First-principles data

substrate-free HfO2 film 8 cation layers thick, cut parallel to the (011) plane of the non-polar Pbcn crystal, indices for (a, b, c) = (4.9, 5.7, 5.2) Å, 2 H2O(ads) per 38 Å² on each side
functional: PBEsol on r2SCAN+rVV10 geometries
remark: not checked against measurements; sensitive to the arrangement of H
vacuum-level difference ΔE_vac between the two sides (absolute value): 0.04 eV

a free-standing (100) film of 3 cation layers cut from tetragonal (P42/nmc) Hf0.5Zr0.5O2, indexed on a 3.6 × 3.6 × 5.2 Å cell, Hf and Zr in alternate planes, bare
functional: PBEsol on r2SCAN+rVV10 geometries
remark: not checked against measurements; the film left that phase as it relaxed, and what it became depends on the search
vacuum-level difference ΔE_vac between the two sides (absolute value): 0.41 eV